First-principles data

Task: estimate the optB86b-vdW result for a bilayer of BiTeI (I-Bi-Te from the bottom) on BiTeI (Te-Bi-I from the bottom) in AbC CaB stacking (sites lettered from the bottom, anions in capitals) (remark: not checked against measurements; sensitive to the choice of valence shells).
Answer: energy difference ΔE from the AbC AbC configuration 83.21 meV per unit cell and vertical separation between the closest atomic planes of neighboring layers 3.976 Å

Task: estimate the r2SCAN ΔSCF on r2SCAN+rVV10 geometries result for an Al atom (in CH4Al; bonded to H and C, and to 2 Cl of the surface) of reacted AlHMe2 (split into CH4AlCl (with Cl from the slab, on Cl) and CH3 (on Si)) on Si(100)-(2×1), with one Cl on each dimer atom (coverage 0.85 per nm²) (remark: its lab check passed, but had no case like this; its calibration, in a metal, may not carry over; other products may be lower).
Answer: binding energy Eb of the aluminum 2p3/2 level with respect to the vacuum level of the surface without adsorbates (calibrated to one measured line) 78.86 eV

Q: What does rev-vdW-DF2 give for the band of the Hf-O stretch of OH bonded to Hf (mixed with the motion of the slab's own bonds; the highest in wavenumber of 3 such; one mode per cell) at the reacting site before the step Hf-O-H* + InMe3 → Hf-O-InMe2* + CH4 (earlier: HfCl4 binds at O-H and loses Cl as HCl, then H2O replaces the grafted group's Cl with OH, releasing HCl (three times)) on (101)-oriented alpha-cristobalite SiO2 with 4.9 Q3 Si-OH surface sites per nm² (1.6 nm² cell) (remark: not checked against measurements; less sure, as it couples to atoms that were held)?
A: The absolute IR intensity A per cell (E-field perpendicular to the surface) is 90 km/mol.

Task: estimate the HSE06 result for Pt on Al's site in InAlP2 in P-4m2.
Answer: r_min(Pt–P), charge state q = +1 2.31 Å, off-centre displacement of the Pt atom at charge +1 0.24 Å, r_min(Pt–P), charge state q = 0 2.33 Å, off-centre displacement of the Pt atom at charge 0 0.20 Å, r_min(Pt–P), charge state q = -1 2.36 Å and off-centre displacement of the Pt atom at charge -1 0.01 Å

Task: estimate the r2SCAN-D4/SMD//B3LYP-D4 result for Si–Si cleavage through H3PO4-assisted water attack on Si(SiH3)3-SiH3 (a molecular model of silicon) in aqueous solution (3 further explicit waters, etchant at 1 mol/L, associative path) (remark: this method missed its lab check; in ωB97M-V/SMD it lies below a neighboring minimum, so is no barrier from that side).
Answer: relative Gibbs free energy of TS1 (Si-O bond forming and 2 H transfers, 25 °C, separated reactants set to zero) 140.5 kJ mol⁻¹ and ΔG(TS3, 2 H transfers) vs. separated reactants at 25 °C 146.6 kJ mol⁻¹

Task: estimate the r2SCAN result for the point defect Re_Ti in hexagonal TiB2 in No. 191 (remark: not checked against measurements; may not be converged with the cell's size).
Answer: Re impurity formation energy, referenced to bulk Re and bulk Ti 3.31 eV

Q: What does HSE06 give for interstitial Ga near the a-Al2O3/a-InGa3Zn2O8 interface (5.2 Å into the amorphous Al2O3 from interface 2, bonded to 4 O at charge +3, bonded to 1 O at charge +1) (remark: one site in one model; one charge is only metastable; this method missed its lab check; includes rebonding)?
A: The ΔQ (+3/+1) is 15.7 amu^½ Å.

Task: estimate the optB88-vdW//rev-vdW-DF2 result for the reaction Mo(CH2CHCH2)Cp(CO)2* → Mo(CH2CHCH)Cp(CO)2* + H* on Mo(110) precovered with 9.1 NH per nm² (1.75 nm² cell) (remark: the same calculation in rev-vdW-DF2 missed its lab check on clean surfaces' barriers; the layer has a lower arrangement that the search missed; the layer rearranges into a higher form than its reference, and a lower one may exist; it binds differently on the clean surface).
Answer: change in transition-state energy from the clean surface, with both energies relative to the gas 2.52 eV